CeIrSn3 (I4mm), on the lattice of CeIrGe3
functional: HSE
density of electronic states g(E) within roughly 0.2 eV on either side of the Fermi level: 0.231 states/eV per atom
spin polarization around the Fermi energy: -1.67 %
maximum local spin moment: 0.987 μ_B

NbW4 (I4/m)
functional: HSE
elastic stiffness coefficient c33: 523.4 GPa
elastic stiffness coefficient c44: 122.7 GPa
VRH Poisson's ratio: 0.298
longitudinal acoustic velocity (polycrystalline average): 5.328 km/s
speed of sound (shear waves, polycrystal): 2.859 km/s
Debye temperature from elastic constants: 376.1 K

W8Re (I4/mmm)
functional: PET-OMat-S (machine-learned potential)
elastic stiffness coefficient c44: 146.7 GPa
VRH Poisson's ratio: 0.290
longitudinal acoustic velocity (polycrystalline average): 5.066 km/s
speed of sound (shear waves, polycrystal): 2.752 km/s
Debye temperature from elastic constants: 362.4 K

SnFI (Pnma)
functional: rVV10
mass density: 5.418 g cm⁻³
nearest-neighbor distance averaged over all atoms: 2.637 Å
lattice parameter a: 7.548 Å
unit cell dimension b: 4.240 Å
unit-cell parameter c: 10.14 Å
mean F-site bond distance (CN = 3): 2.401 Å

Cr3Mn4 (I4/mmm)
functional: PET-OMat-S (machine-learned potential)
remark: without LO-TO splitting
highest Γ-point phonon frequency: 287 cm^-1

CuLi8 (I4/mmm)
functional: PET-OMat-S (machine-learned potential)
lowest ω_opt(Γ) (< 0 if imaginary): 125.3 cm^-1

Mn7Fe2O6 (C2/m)
functional: PET-OMat-S (machine-learned potential)
remark: doubtful: it relaxed to a cell whose proportions differ from the given one's by over 8%
lowest ω_opt(Γ) (< 0 if imaginary): -51.91 cm^-1

Zr2RuSi3 (P63/mmc)
functional: GGA-PBEsol
volume per atom: 15 Å^3/atom

scheelite-type PbWO4 (I4_1/a)
functional: HSE
formation energy per atom: -1.9 eV per atom
observed: formation enthalpy -1121 kJ/mol (tetragonal)

LuZnPO (R-3m)
functional: r²SCAN
calculated direct band gap: 1.412 eV

PbHgSnS3 (P3m1)
functional: r²SCAN
formation energy per atom: -0.4 eV per atom

SrLaF5 (P4/mmm)
functional: GGA-PBEsol
lattice parameter a: 4.028 Å
unit-cell parameter c: 6.091 Å
mass density: 5.403 g cm⁻³
nearest-neighbor distance averaged over all atoms: 2.473 Å

Rb5CuO2Te (P4/mmm)
functional: DD-r²SCANH
calculated direct band gap: 3.330 eV

GeH4 (C2/c)
functional: HSE
calculated direct band gap: 2.328 eV
median of the energy distribution of optical transitions: 6.366 eV

AuCu4 (I4/mmm)
functional: HSE12s
calculated Eg: 0.0 eV

Co2NiSn (P4/mmm), on the lattice of Pd2NiSn
functional: GGA-PBEsol
net magnetic moment μ: 0.6 μ_B/atom